{"compound": "cubic carbon", "space_group": "Fd-3m, no. 227", "system": "Be–O complex (Be_C–O_C), charge +1, spin 1/2, about Cs symmetry, nucleus: C with 4 C at 1.53 to 1.56 Å, 2.42 Å from the atom with the most spin, mean of 2 alike", "method": "HSE06", "isotropic ¹³C hyperfine coupling constant [MHz]": 15.9, "anisotropic ¹³C HFC A_aniso (A∥ = A_iso + 2A_aniso) [MHz]": 5.27, "local spin population from Voronoi analysis [electrons]": 0.036, "Ns↑ − Ns↓ in the atom's PAW sphere [electrons]": 0.003, "p-orbital spin population in the atom's PAW sphere [electrons]": 0.026}
{"compound": "4H-silicon carbide", "system": "Mg–O complex (Mg_Si–O_C), 4H polytype, charge +1, spin 1/2, on the hexagonal site of C and the quasi-cubic site of Si, about C1 symmetry, nucleus: C with 4 Si at 1.88 to 1.90 Å, 2.89 Å from the atom with the most spin, the lower in isotropic coupling's size of 2 such", "method": "HSE06", "isotropic ¹³C hyperfine coupling constant [MHz]": 13.8, "anisotropic ¹³C HFC A_aniso (A∥ = A_iso + 2A_aniso) [MHz]": 6.64, "local spin population from Voronoi analysis [electrons]": 0.060, "Ns↑ − Ns↓ in the atom's PAW sphere [electrons]": 0.003, "p-orbital spin population in the atom's PAW sphere [electrons]": 0.035}